First-principles data

At the r²SCAN level, the Σ3 (111)[1-10] symmetric tilt CSL boundary in CsCl-type RuAl with Al substituted by Zn (site of lowest segregation energy, one solute atom per 0.62 nm²) shows a shortest Zn-Ru distance from the solute of 2.63 Å, a shortest Zn-Al distance from the solute of 3.12 Å, a Bader charge of the Zn solute of 0.35 e and a Voronoi volume of the Zn solute of 15.9 Å³.